Computed values

crystal & case & theory & remark & nuclear quadrupole coupling constant C_Q of ¹⁷O [MHz] \\
\hline
InGaZnO₄ (amorphous, low density, 5.24 g/cm³) & O atom (bonded to 1 In, 1 Ga and 2 Zn; to 2 In and 2 Zn without the defect; 2.39 Å from the defect) at an O vacancy (charge 0; the missing O was bonded to 2 Ga and 1 Zn; nearest metals Zn at 1.5 Å, Ga at 1.5 Å, Ga at 2.6 Å, In at 3.3 Å and In at 3.8 Å) & LAK on r2SCAN geometries & such values missed their lab check; a learned potential made the glass; includes a lasting rearrangement of the glass; the sign means little, as η is near 1 & 2.04 \\